First-principles data

r2SCAN predicts that the recoil ejection of Si from the surface of Si0.5Ge0.5(100)-(2×1), with one H on each dimer atom (kick along the outward normal to the Si atom, which has 3 Si-Ge and 1 Si-Si bonds to the surface and lies 2.69 Å below the highest atom, 1.22 nm² cell at 0 K) (remark: Bader's method divides the host's own bonds unreliably) has a QTAIM charge of the kicked Si atom prior to the kick of 0.30 e, an average net atomic charge (Bader) per Ge atom bonded to it before the recoil is applied of -0.13 e and an average net atomic charge (Bader) per Si atom bonded to it before the recoil is applied of 0.66 e.